Computed values

1L WSi2N4/TiN (110) / r2SCAN+rVV10 with HSE06 band edges (remark: this method failed a lab check: a barrier's change between two contacts, against spectra) / n-type barrier height: 0.0641 eV / p-type barrier height: 2.63 eV
rhombohedral LaAlO3 (11-20) on top of orthorhombic MgTe2O5 (001) / r2SCAN+rVV10 / ideal work of separation (W_sep): 0.384 J/m2 / closest atomic contact across the interface: 2.78 Å / interfacial dipole shift: 0.880 eV
interface of Ga0.9375In0.0625As with Al0.0625Ga0.9375As0.5625Sb0.4375 (substrate: GaAs(001)) / HSE06 with spin–orbit coupling / ΔEc (second layer relative to the first layer): 0.266 eV / ΔEv (first layer relative to the second layer): -0.531 eV / calculated Eg(first layer): 1.19 eV / calculated Eg(second layer): 0.927 eV
P42/m PdS(101) on Fm-3m K2Pt(110) / r2SCAN+rVV10 / ideal work of separation (W_sep): 1.55 J/m2 / closest atomic contact across the interface: 2.24 Å / interfacial dipole shift: 3.41 eV
cubic TiRu (110) on top of fcc Cu (100), lattice match 4 / r2SCAN+rVV10 / ideal work of separation (W_sep): 4.18 J/m2 / closest atomic contact across the interface: 2.52 Å / contact potential Vc: 0.156 eV
AlSc/a-ZrO2 stack / DFT-r2SCAN (remark: a learned potential made the glass; this method failed a lab check: effective work function on HfO₂) / effective metal work function: 3.68 eV
1L ZrS2/Td-MoTe2 / r2SCAN+rVV10 / unrelaxed interfacial cleavage energy: 0.252 J/m2 / interfacial spacing: 3.32 Å / WF of the contact: 4.78 eV / change in E_vac after adding the 2D layer: 0.544 eV
α-NaFeO2-type KBiS2 (10-14) on top of NaCl-type NaI (110) / r2SCAN+rVV10 / ideal work of separation (W_sep): 0.272 J/m2 / closest atomic contact across the interface: 2.87 Å / interfacial dipole shift: -0.734 eV
orthorhombic MoO3 (100) deposited on tetragonal InGaSb2 (100) [zincblende (110)] / r2SCAN+rVV10 with HSE06 band edges / ΔEv (film relative to the substrate): -2.55 eV / ΔEc (film relative to the substrate): 0.542 eV
body-centered cubic W (111) on top of orthorhombic Sb2S3 (100) / r2SCAN+rVV10 / closest atomic contact across the interface: 2.29 Å / interfacial dipole shift: -0.482 eV
Pm-3m CoAl(100) on Fm-3m NbC(100) / r2SCAN+rVV10 / ideal work of separation (W_sep): 4.36 J/m2 / closest atomic contact across the interface: 1.91 Å / contact potential Vc: 0.555 eV
K5Na3Ta3Nb5O24 (space group P1, #1) / DD-r2SCANH with spin-orbit coupling / calculated energy gap: 4.24 eV
orthorhombic BeSiN2 (010) deposited on tetragonal Cu2ZnGeSe4 (101) / r2SCAN+rVV10 with HSE06 band edges / ΔEv (film relative to the substrate): -2.48 eV / ΔEc (film relative to the substrate): 3.22 eV
face-centered cubic Au (111)/hexagonal Na3As (0001) interface / r2SCAN+rVV10 with HSE06 band edges (remark: this method failed a lab check: a barrier's change between two metals on one substrate) / n-type barrier height: 0.338 eV / p-type barrier height: 0.378 eV
MgF2 (100)–Al (111) interface / r2SCAN+rVV10 / interfacial separation: 2.54 Å
a-SiO2/(Dy,Ba)Ox/a-HfO2 (Dy:Ba = 75:25 in the interlayer) / DFT-r2SCAN (remark: a learned potential made the glass) / shift in threshold voltage: -0.667 V / thickness increase: 2.69 Å / energy per cation relative to the crystalline oxide: -0.510 eV
cubic Ca3SnO (100) deposited on cubic RbBr (100) / r2SCAN+rVV10 with HSE06 band edges / ΔEv (film relative to the substrate): 5.60 eV / ΔEc (film relative to the substrate): 0.480 eV
Hf3AlC2 MAX phase / DFT-r2SCAN / K0: 165 GPa
P63/mmc C(0001) on Pnma LaBO3(100) / r2SCAN+rVV10 / closest atomic contact across the interface: 2.91 Å / interfacial dipole shift: -0.471 eV
orthorhombic SrSn (010) on top of fcc Co (111) / r2SCAN+rVV10 / ideal work of separation (W_sep): 1.67 J/m2 / closest atomic contact across the interface: 2.70 Å / contact potential Vc: -3.21 eV
F-43m BP(110) on Pnma GdScO3(001), fit 2 / r2SCAN+rVV10 / ideal work of separation (W_sep): 2.33 J/m2 / closest atomic contact across the interface: 1.44 Å / interfacial dipole shift: 3.67 eV
Cu(111) on CaMoO4(001) (scheelite structure) / r2SCAN+rVV10 / interfacial separation: 2.18 Å
Ti-ended Ti2AlN (0001)–Tl (0001) interface / r2SCAN+rVV10 / separation work: 2.34 J/m2 / Wad (capped at 2γ_metal): 0.938 J/m2 / angle of contact: 0 ° / interfacial separation: 2.43 Å
hexagonal MoSe2 (0001) deposited on tetragonal Bi2O2Se (112) / r2SCAN+rVV10 with HSE06 band edges / ΔEv (film relative to the substrate): 0.0522 eV / ΔEc (film relative to the substrate): 0.505 eV
Fm-3m VN(100) on P213 ZrOS(100) / r2SCAN+rVV10 (remark: this method failed a lab check: work of separation) / ideal work of separation (W_sep): 1.73 J/m2
I41/amd TiO2(112) on P-4m2 Si3Ge(112) [diamond structure (110)], fit 3 / r2SCAN+rVV10 with HSE06 band edges / ΔEv (film relative to the substrate): -2.83 eV / ΔEc (film relative to the substrate): -0.0603 eV
I4/mcm CoSn2(100) on P63mc AlN(0001)A / r2SCAN+rVV10 with HSE06 band edges (remark: this method failed a lab check: a barrier's change between two metals on one substrate) / n-type barrier height: 2.48 eV / p-type barrier height: 3.16 eV
Mn5Ni8Sn3 (space group Pm-3m, #221) / DFT-r2SCAN / calculated density: 8.54 g/cc / ΔE vs. competing phases: 33 meV per atom / cohesion energy: 4.18 eV atom⁻¹ / total DOS at the Fermi energy: 0.67 per eV per atom
interface of KSb0.5Ta0.5O3 with Pb0.5Sr0.5TiO3 (substrate: KSb0.5Ta0.5O3(001)) / a dielectric-dependent hybrid with spin–orbit coupling / ΔEv (first layer relative to the second layer): -1.41 eV / calculated Eg(first layer): 5.05 eV / calculated Eg(second layer): 2.70 eV
hexagonal C (0001) on top of tetragonal PrSF (001) / r2SCAN+rVV10 / closest atomic contact across the interface: 3.56 Å / interfacial dipole shift: -0.620 eV
hexagonal WS2 (0001) on top of α-GaGeTe (0001) / r2SCAN+rVV10 / ideal work of separation (W_sep): 0.263 J/m2 / closest atomic contact across the interface: 3.59 Å / interfacial dipole shift: 0.0577 eV
cubic RuAl (110) on top of cubic CoSi2 (110) / r2SCAN+rVV10 / ideal work of separation (W_sep): 4.51 J/m2 / closest atomic contact across the interface: 2.40 Å / contact potential Vc: -0.233 eV